First-principles data

CoPtBe2 [Fm-3m] by r²SCAN -> B0 187 GPa
NaBe2BC2 [Pnma] by r²SCAN -> calculated bandgap energy 1.96 eV
Cu2SiO4 [P42/mcm] by r²SCAN+U -> shear modulus μ 37 GPa, Young's modulus of elasticity 100 GPa
CsFeO2 [C2/c] by r²SCAN+U -> calculated density 4.33 g/cm^3, signed distance to the hull of all other phases (positive above) 132 meV/atom
Cu2Hg2SnSe5 [C2] by r²SCAN+rVV10 -> calculated density 6.89 g/cm^3, signed distance to the hull of all other phases (positive above) 14 meV/atom, atomisation energy per atom 2.97 eV atom⁻¹, Fermi-level density of states 0.01 per eV per atom
BaV3(PO4)2F2 [C2] by r²SCAN+U -> atomic volume 12.6 A^3/atom
BiMoO3 [Fd-3m] by r²SCAN+rVV10 -> formation energy -1.63 eV atom⁻¹
NiIn2O5 [P21/c] by r²SCAN+U -> net magnetic moment μ 0.00 Bohr magnetons per atom
Sc2GaTiO6 [Ibca] by r²SCAN+U -> formation energy -3.28 eV atom⁻¹
Bi3Mn4O6(O2)4 [P1] by r²SCAN+U -> calculated density 6.28 g/cm^3
TlGaO3 [P63/mmc] by r²SCANh -> calculated bandgap energy 1.64 eV
YFeAsO6 [P42/mmc] by r²SCAN+U+rVV10 -> formation energy -1.93 eV atom⁻¹